Calculated properties

formula & symmetry & case & method & remark & E$_{surf}$ [J/m2] \\
\hline
Ag$_4$Au$_5$Zn$_4$(110) surface & I4/m, tetragonal & 21.3 Å thick film & GGA-PBEsol & - & 1.15 \\
MgBeSe2 & I-42d & (110) surface, 6.0 Å film & HSE06 & - & 0.49 \\
IrTiZn$_2$(110) surface & F$\bar{4}$3m, cubic & 12.9 Å thick film & optB88-vdW & doubtful: it includes the strain energy of another functional's geometry & 1.59 \\
Co2NiAl & R3m & (11-20) surface, 5.1 Å film & r²SCAN & - & 2.02 \\
BPt(10$\bar{1}$0) surface & P$\bar{3}$m1, trigonal & 13.3 Å thick film & r²SCAN+SOC & - & 1.62 \\
Mn$_3$N(11$\bar{2}$0) surface & P$\bar{6}$m2, hexagonal & 7.7 Å thick film & GGA-PBEsol & doubtful & 3.65 \\
SnGe3 & R-3 & (11-20) surface, 5.2 Å film & r²SCAN & - & 0.63 \\
BiCuSnTe$_3$(010) surface & P2$_1$/m, monoclinic & 8.5 Å thick film & r²SCAN & doubtful: it includes the strain energy of another functional's geometry & 0.21 \\
SSeTlY(11$\bar{2}$0) surface & P6$_3$mc, hexagonal & 4.0 Å thick film & GGA-PBEsol & - & 0.51 \\
Ge$_2$Hf$_3$SiTi$_3$(10$\bar{1}$0) surface & P$\bar{6}$2m, hexagonal & 6.0 Å thick film & GGA-PBEsol & - & 2.46 \\
Ga$_2$Mg$_3$Zn$_3$(010) surface & Cmcm, orthorhombic & 10.2 Å thick film & N12 & doubtful: it includes the strain energy of another functional's geometry & 0.84 \\
AlO$_3$Sc(010) surface & P2$_1$/m, monoclinic & 9.7 Å thick film & r²SCAN+rVV10 & - & 1.81 \\
AsBaSb(11$\bar{2}$0) surface & P3m1, trigonal & 7.2 Å thick film & GGA-PBEsol & - & 0.41 \\
Ti3TaIn2 & P-3m1 & (10-10) surface, 12.1 Å film & r²SCAN & - & 1.96 \\
AlAs$_3$In$_5$Sb$_3$(010) surface & Amm2, orthorhombic & 8.6 Å thick film & r²SCAN & doubtful: it includes the strain energy of another functional's geometry & 0.33 \\
Ga3Al2P4Sb & Imm2 & (100) surface, 7.9 Å film & r²SCAN+SOC & doubtful: it includes the strain energy of another functional's geometry & 0.80 \\
BaLaTe$_2$(11$\bar{2}$0) surface & R$\bar{3}$m, rhombohedral & 9.3 Å thick film & rMS-RPBEl & doubtful: it includes the strain energy of another functional's geometry & 0.50 \\
Bi$_2$La$_3$Se(10$\bar{1}$0) surface & P$\bar{3}$m1, trigonal & 3.9 Å thick film & HSE06 & doubtful: it includes the strain energy of another functional's geometry & 1.15 \\
Fe$_2$Ni$_2$PdPt(110) surface & P4/mmm, tetragonal & 11.1 Å thick film & EAM (force field) & - & 2.02 \\
AsDyORu(100) surface & P4/nmm, tetragonal & 4.0 Å thick film & PET-OMat-S (machine-learned potential) & - & 1.35 \\
Hf2ZrSiC4 & P3m1 & (11-20) surface, 5.2 Å film & PET-OMat-S (machine-learned potential) & - & 1.62 \\
Rh4NiZn & C2/m & (010) surface, 11.8 Å film & r²SCAN & - & 2.59 \\
Al$_6$CoGe$_2$(10$\bar{1}$0) surface & P$\bar{6}$2m, hexagonal & 11.5 Å thick film & r²SCAN & - & 0.77 \\
Ge$_6$HfV$_6$(10$\bar{1}$1) surface & P6/mmm, hexagonal & 7.8 Å thick film & PET-MAD-S 1.6 (machine-learned potential) & - & 2.01 \\